Computed values

Crystal  Symmetry  Theory  Result  experiment
rhombohedral CaNi₄O₈  #166  r²SCAN+U  mean linear expansion coefficient α at 200 K 4.2 10⁻⁶/K; mean linear expansion coefficient α at 300 K 6.0 10⁻⁶/K; mean linear expansion coefficient α at 400 K 6.8 10⁻⁶/K; mean linear expansion coefficient α at 500 K 7.3 10⁻⁶/K; mean linear expansion coefficient α at 700 K 7.8 10⁻⁶/K; mean linear expansion coefficient α at 1000 K 8.1 10⁻⁶/K  -
rhombohedral CoNi₄  #166  DFT-r2SCAN  mean linear expansion coefficient α at 1000 K 12.6 10⁻⁶/K; mean linear expansion coefficient α at 1300 K 12.7 10⁻⁶/K  -
rocksalt yttrium antimonide  -  r²SCAN+rVV10  mean linear expansion coefficient α at 1000 K 9.9 10⁻⁶/K; mean linear expansion coefficient α at 1300 K 9.9 10⁻⁶/K  -
rhombohedral Sr₄IrO₆  #167  DFT-r2SCAN  mean linear expansion coefficient α at 1000 K 13.8 10⁻⁶/K  -
ZnV2O4  I41/a  r²SCAN+U  mean linear expansion coefficient α at 1000 K 7.5 10⁻⁶/K; mean linear expansion coefficient α at 1300 K 7.7 10⁻⁶/K  -
L12 Cu3Al  Pm-3m  DFT-r2SCAN  mean linear expansion coefficient α at 100 K 9.1 10⁻⁶/K; mean linear expansion coefficient α at 200 K 13.4 10⁻⁶/K; mean linear expansion coefficient α at 300 K 14.6 10⁻⁶/K; mean linear expansion coefficient α at 400 K 15.1 10⁻⁶/K; mean linear expansion coefficient α at 500 K 15.4 10⁻⁶/K; mean linear expansion coefficient α at 700 K 15.6 10⁻⁶/K  -
cubic PtSbS  #198  DFT-r2SCAN  mean linear expansion coefficient α at 100 K 5.6 10⁻⁶/K; mean linear expansion coefficient α at 200 K 8.1 10⁻⁶/K; mean linear expansion coefficient α at 300 K 8.8 10⁻⁶/K; mean linear expansion coefficient α at 400 K 9.1 10⁻⁶/K; mean linear expansion coefficient α at 500 K 9.2 10⁻⁶/K; mean linear expansion coefficient α at 700 K 9.4 10⁻⁶/K  -
γ-tellurium dioxide  #19  DFT-r2SCAN  mean linear expansion coefficient α at 100 K 11.5 10⁻⁶/K; mean linear expansion coefficient α at 200 K 15.3 10⁻⁶/K; mean linear expansion coefficient α at 300 K 16.9 10⁻⁶/K; mean linear expansion coefficient α at 400 K 17.6 10⁻⁶/K; mean linear expansion coefficient α at 500 K 18.0 10⁻⁶/K  TeO2 (amorphous): linear thermal expansion coefficient 17 10⁻⁶/K
tetragonal Nb₃B₂  #127  DFT-r2SCAN  mean linear expansion coefficient α at 1000 K 6.7 10⁻⁶/K; mean linear expansion coefficient α at 1300 K 6.8 10⁻⁶/K  -
tetragonal ZrCuSiP  #129  DFT-r2SCAN  mean linear expansion coefficient α at 100 K 5.3 10⁻⁶/K; mean linear expansion coefficient α at 200 K 8.9 10⁻⁶/K; mean linear expansion coefficient α at 300 K 10.0 10⁻⁶/K; mean linear expansion coefficient α at 400 K 10.5 10⁻⁶/K; mean linear expansion coefficient α at 500 K 10.7 10⁻⁶/K; mean linear expansion coefficient α at 700 K 11.0 10⁻⁶/K  -
Ni4Ge3Si  P21/m  DFT-r2SCAN  mean linear expansion coefficient α at 100 K 6.6 10⁻⁶/K; mean linear expansion coefficient α at 200 K 10.5 10⁻⁶/K; mean linear expansion coefficient α at 300 K 11.7 10⁻⁶/K; mean linear expansion coefficient α at 400 K 12.1 10⁻⁶/K; mean linear expansion coefficient α at 500 K 12.4 10⁻⁶/K; mean linear expansion coefficient α at 700 K 12.7 10⁻⁶/K  -
H-type La2Si2O7  P-1  DFT-r2SCAN  mean linear expansion coefficient α at 100 K 6.3 10⁻⁶/K; mean linear expansion coefficient α at 200 K 9.3 10⁻⁶/K; mean linear expansion coefficient α at 300 K 10.5 10⁻⁶/K; mean linear expansion coefficient α at 400 K 11.2 10⁻⁶/K; mean linear expansion coefficient α at 500 K 11.6 10⁻⁶/K; mean linear expansion coefficient α at 700 K 12.0 10⁻⁶/K  -
hexagonal La₃CoAlS₇  #173  DFT-r2SCAN  mean linear expansion coefficient α at 100 K 6.1 10⁻⁶/K; mean linear expansion coefficient α at 200 K 8.8 10⁻⁶/K; mean linear expansion coefficient α at 300 K 9.7 10⁻⁶/K; mean linear expansion coefficient α at 400 K 10.0 10⁻⁶/K; mean linear expansion coefficient α at 500 K 10.2 10⁻⁶/K; mean linear expansion coefficient α at 700 K 10.3 10⁻⁶/K  -
Sr3CaIrO6  R-3c  DFT-r2SCAN  mean linear expansion coefficient α at 1000 K 13.2 10⁻⁶/K; mean linear expansion coefficient α at 1300 K 13.2 10⁻⁶/K  -
Y3Al2  P42/mnm  DFT-r2SCAN  mean linear expansion coefficient α at 1000 K 12.1 10⁻⁶/K; mean linear expansion coefficient α at 1300 K 12.3 10⁻⁶/K  -
monoclinic ordered Mg₀.₁₂₅Zn₀.₈₇₅O  #8  DFT-r2SCAN  mean linear expansion coefficient α at 100 K -0.5 10⁻⁶/K; mean linear expansion coefficient α at 200 K 2.3 10⁻⁶/K; mean linear expansion coefficient α at 300 K 4.0 10⁻⁶/K; mean linear expansion coefficient α at 400 K 5.0 10⁻⁶/K; mean linear expansion coefficient α at 500 K 5.5 10⁻⁶/K; mean linear expansion coefficient α at 700 K 5.9 10⁻⁶/K  -